Within rev-vdW-DF2, an antiparallel bilayer of HfS2 midway between AbC AcB and AbC BaC stacking (at +4% biaxial strain, sites lettered from the bottom, anions in capitals) (remark: not checked against measurements; sensitive to the choice of valence shells) is found to have an energy measured from that of the AbC AcB stacking sequence of 12.93 meV per unit cell and an interlayer gap Δz between the interfacial atomic planes of 3.125 Å. Within LDA, an antiparallel bilayer of SnSe2 in AbC CbA stacking (at +2% biaxial strain, sites lettered from the bottom, anions in capitals) (remark: not checked against measurements) is found to have an energy measured from that of the AbC AcB stacking sequence of 138.10 meV per unit cell and an interlayer gap Δz between the interfacial atomic planes of 3.745 Å.